Simulation summary

formula & space group & system & theory & remark & result \\
\hline
monoclinic SrCuInS3 & P2_1/m & vanadium dopant on a copper site & DD-RSH-CAM & - & charge-state transition level (2−/−) referenced to the VBM 2.30 eV; charge-state transition level (2−/−) under the CBM 0.03 eV \\
BiRhS & P213 & Bi vacancy & r²SCAN with HSE06 band edges & further charges may be stable & acceptor ionization energy (−/0) 0.69 eV; charge-state transition level (−/0) under the CBM 0.25 eV \\
monoclinic La3ONS2 & C2/m & sulfur on the nitrogen site (S_N) & r²SCAN with HSE06 band edges & further charges may be stable & charge-state transition level (0/+) referenced to the VBM 2.88 eV; donor ionization energy (0/+) 0.04 eV \\
rhombohedral ZnInGaO4 & R3m & manganese dopant on a gallium site (Mn_Ga) & r²SCAN with HSE06 band edges & further charges may be stable & charge-state transition level (+/2+) referenced to the VBM 0.46 eV \\
tetragonal LuTaO4 & I4_1/a & tungsten dopant on a tantalum site (W_Ta) & r²SCAN with HSE06 band edges & - & charge-state transition level (0/+) referenced to the VBM 4.09 eV; donor ionization energy (0/+) 1.92 eV; acceptor ionization energy (−/0) 4.67 eV; charge-state transition level (−/0) under the CBM 1.34 eV \\
BaZrN2 & P4/nmm & La on Ba's site & r²SCAN with HSE06 band edges & further charges may be stable & charge-state transition level (0/+) referenced to the VBM 2.06 eV \\
cubic RbPaS3 & Pm-3m & sulfur vacancy (V_S) & r²SCAN+rVV10 with HSE06 band edges & further charges may be stable & charge-state transition level (0/+) referenced to the VBM 1.51 eV; donor ionization energy (0/+) 0.61 eV \\
SnTa2O6 & C2/c & interstitial Ta & r²SCAN with HSE06 band edges & - & charge-state transition level (+/3+) referenced to the VBM 2.39 eV; charge-state transition level (+/3+) under the CBM 0.65 eV; charge-state transition level (0/+) referenced to the VBM 2.41 eV; donor ionization energy (0/+) 0.62 eV \\